DFT results

When gaseous In(O2CH)2 (name: bis(formato)indium) is calculated with binary-encounter-Bethe (BEB) theory on Hartree-Fock orbitals with an ωB97M-V threshold (remark: not checked against measurements), the total electron-impact ionization cross section at 70 eV is 11.6 Å², the total electron-impact ionization cross section at 100 eV is 12.1 Å², the total electron-impact ionization cross section at 200 eV is 10.6 Å², the total electron-impact ionization cross section at 500 eV is 6.78 Å² and the total electron-impact ionization cross section at 1000 eV is 4.27 Å².
When gaseous SbMe2(NHMe) (name: dimethyl(methylamido)antimony) is calculated with binary-encounter-Bethe (BEB) theory on Hartree-Fock orbitals with an ωB97M-V threshold (remark: not checked against measurements), the total electron-impact ionization cross section at 70 eV is 15.7 Å², the total electron-impact ionization cross section at 100 eV is 15.1 Å², the total electron-impact ionization cross section at 200 eV is 11.6 Å², the total electron-impact ionization cross section at 500 eV is 6.68 Å² and the total electron-impact ionization cross section at 1000 eV is 4.01 Å².
When gaseous BiMe3 (name: trimethylbismuth) is calculated with binary-encounter-Bethe (BEB) theory on Hartree-Fock orbitals with an ωB97M-V threshold (remark: not checked against measurements), the total electron-impact ionization cross section at 70 eV is 14.1 Å², the total electron-impact ionization cross section at 100 eV is 13.3 Å², the total electron-impact ionization cross section at 200 eV is 10.1 Å², the total electron-impact ionization cross section at 500 eV is 5.71 Å² and the total electron-impact ionization cross section at 1000 eV is 3.41 Å².
We ran binary-encounter-Bethe (BEB) theory on Hartree-Fock orbitals with an ωB97M-V threshold on gaseous GeBrI3 (name: bromotriiodogermane) (remark: not checked against measurements) and found that its total electron-impact ionization cross section at 70 eV is 21.4 Å², its total electron-impact ionization cross section at 100 eV is 19.6 Å², its total electron-impact ionization cross section at 200 eV is 14.2 Å², its total electron-impact ionization cross section at 500 eV is 7.79 Å² and its total electron-impact ionization cross section at 1000 eV is 4.59 Å².
When gaseous phenol is calculated with binary-encounter-Bethe (BEB) theory on Hartree-Fock orbitals with an ωB97M-V threshold (remark: not checked against measurements), the total electron-impact ionization cross section at 70 eV is 13.9 Å², the total electron-impact ionization cross section at 100 eV is 13.7 Å², the total electron-impact ionization cross section at 200 eV is 11.0 Å², the total electron-impact ionization cross section at 500 eV is 6.55 Å² and the total electron-impact ionization cross section at 1000 eV is 3.99 Å².
We ran binary-encounter-Bethe (BEB) theory on Hartree-Fock orbitals with an ωB97M-V threshold on gaseous MoOCl(NH2) (name: amidochlorooxomolybdenum) (remark: not checked against measurements; Hartree-Fock's electronic state may differ from DFT's; a ground state's spin is unsure) and found that its total electron-impact ionization cross section at 70 eV is 10.8 Å², its total electron-impact ionization cross section at 100 eV is 10.8 Å², its total electron-impact ionization cross section at 200 eV is 8.81 Å², its total electron-impact ionization cross section at 500 eV is 5.31 Å² and its total electron-impact ionization cross section at 1000 eV is 3.25 Å².
When gaseous TiClI (name: chloroiodotitanium) is calculated with binary-encounter-Bethe (BEB) theory on Hartree-Fock orbitals with an ωB97M-V threshold (remark: not checked against measurements; Hartree-Fock's electronic state may differ from DFT's; may be too high, from the shift of the highest orbital), the total electron-impact ionization cross section at 70 eV is 13.5 Å², the total electron-impact ionization cross section at 100 eV is 12.4 Å², the total electron-impact ionization cross section at 200 eV is 9.26 Å², the total electron-impact ionization cross section at 500 eV is 5.22 Å² and the total electron-impact ionization cross section at 1000 eV is 3.11 Å².
When gaseous TiCl2(NMe2)2 (name: dichlorobis(dimethylamido)titanium) is calculated with binary-encounter-Bethe (BEB) theory on Hartree-Fock orbitals with an ωB97M-V threshold (remark: not checked against measurements; Hartree-Fock's electronic state may differ from DFT's), the total electron-impact ionization cross section at 70 eV is 24.0 Å², the total electron-impact ionization cross section at 100 eV is 23.5 Å², the total electron-impact ionization cross section at 200 eV is 18.8 Å², the total electron-impact ionization cross section at 500 eV is 11.1 Å² and the total electron-impact ionization cross section at 1000 eV is 6.72 Å².
We ran binary-encounter-Bethe (BEB) theory on Hartree-Fock orbitals with an ωB97M-V threshold on gaseous OsOF (name: fluorooxoosmium) (remark: not checked against measurements; its ionization threshold is unsure; Hartree-Fock's electronic state may differ from DFT's) and found that its total electron-impact ionization cross section at 70 eV is 6.90 Å², its total electron-impact ionization cross section at 100 eV is 7.05 Å², its total electron-impact ionization cross section at 200 eV is 6.09 Å², its total electron-impact ionization cross section at 500 eV is 3.85 Å² and its total electron-impact ionization cross section at 1000 eV is 2.41 Å².
When gaseous Si(nPr)Cl (name: chloro(propyl)silicon) is calculated with binary-encounter-Bethe (BEB) theory on Hartree-Fock orbitals with an ωB97M-V threshold (remark: not checked against measurements), the total electron-impact ionization cross section at 70 eV is 14.6 Å², the total electron-impact ionization cross section at 100 eV is 13.9 Å², the total electron-impact ionization cross section at 200 eV is 10.7 Å², the total electron-impact ionization cross section at 500 eV is 6.14 Å² and the total electron-impact ionization cross section at 1000 eV is 3.68 Å².
When gaseous SeHPh (name: hydrido(phenyl)selenium) is calculated with binary-encounter-Bethe (BEB) theory on Hartree-Fock orbitals with an ωB97M-V threshold (remark: not checked against measurements), the total electron-impact ionization cross section at 70 eV is 16.8 Å², the total electron-impact ionization cross section at 100 eV is 16.1 Å², the total electron-impact ionization cross section at 200 eV is 12.5 Å², the total electron-impact ionization cross section at 500 eV is 7.23 Å² and the total electron-impact ionization cross section at 1000 eV is 4.35 Å².
We ran binary-encounter-Bethe (BEB) theory on Hartree-Fock orbitals with an ωB97M-V threshold on gaseous SiCl3(NMe2) (name: trichloro(dimethylamino)silane) (remark: not checked against measurements) and found that its total electron-impact ionization cross section at 70 eV is 18.7 Å², its total electron-impact ionization cross section at 100 eV is 18.2 Å², its total electron-impact ionization cross section at 200 eV is 14.3 Å², its total electron-impact ionization cross section at 500 eV is 8.29 Å² and its total electron-impact ionization cross section at 1000 eV is 5.00 Å².
When gaseous Mo(O)H (name: hydridooxomolybdenum) is calculated with binary-encounter-Bethe (BEB) theory on Hartree-Fock orbitals with an ωB97M-V threshold (remark: not checked against measurements; Hartree-Fock's electronic state may differ from DFT's), the total electron-impact ionization cross section at 70 eV is 6.54 Å², the total electron-impact ionization cross section at 100 eV is 6.43 Å², the total electron-impact ionization cross section at 200 eV is 5.26 Å², the total electron-impact ionization cross section at 500 eV is 3.18 Å² and the total electron-impact ionization cross section at 1000 eV is 1.95 Å².
We ran binary-encounter-Bethe (BEB) theory on Hartree-Fock orbitals with an ωB97M-V threshold on gaseous CrS3 (name: chromium trisulfide) (remark: not checked against measurements; its ionization threshold is unsure; Hartree-Fock's electronic state may differ from DFT's; spin-contaminated) and found that its total electron-impact ionization cross section at 70 eV is 12.6 Å², its total electron-impact ionization cross section at 100 eV is 12.1 Å², its total electron-impact ionization cross section at 200 eV is 9.50 Å², its total electron-impact ionization cross section at 500 eV is 5.56 Å² and its total electron-impact ionization cross section at 1000 eV is 3.37 Å².
When gaseous CF2Br (name: bromodifluoromethyl radical) is calculated with binary-encounter-Bethe (BEB) theory on Hartree-Fock orbitals with an ωB97M-V threshold (remark: not checked against measurements), the total electron-impact ionization cross section at 70 eV is 6.76 Å², the total electron-impact ionization cross section at 100 eV is 6.85 Å², the total electron-impact ionization cross section at 200 eV is 5.80 Å², the total electron-impact ionization cross section at 500 eV is 3.61 Å² and the total electron-impact ionization cross section at 1000 eV is 2.24 Å².
When gaseous AsCl2 (name: arsenic dichloride) is calculated with binary-encounter-Bethe (BEB) theory on Hartree-Fock orbitals with an ωB97M-V threshold (remark: not checked against measurements), the total electron-impact ionization cross section at 70 eV is 9.82 Å², the total electron-impact ionization cross section at 100 eV is 9.29 Å², the total electron-impact ionization cross section at 200 eV is 7.05 Å², the total electron-impact ionization cross section at 500 eV is 3.98 Å² and the total electron-impact ionization cross section at 1000 eV is 2.37 Å².